DFT results

a-InGaZnO (In:Ga:Zn = 1:4:1), O atom (neighbours Ga at 1.82 Å (which has 3 O), Ga at 1.99 Å (5 O), In at 2.18 Å (5 O); 5.64 Å from the defect) at an O vacancy holding one H (charge 0; as H on metal; the missing O was bonded to 1 In, 1 Ga and 2 Zn; nearest metals Zn at 1.7 Å, Zn at 1.9 Å, Ga at 2.2 Å, In at 2.4 Å and Ga at 3.5 Å)
functional: HSE06 on r2SCAN geometries
remark: not checked against measurements; a learned potential made the glass; this form is never the stable one in HSE06
isotropic ¹⁷O hyperfine coupling: -45.9 MHz
principal ¹⁷O hyperfine value (smallest in size): -28.6 MHz
principal ¹⁷O hyperfine value (middle in size): -29.0 MHz
principal ¹⁷O hyperfine value (largest in size): -80.1 MHz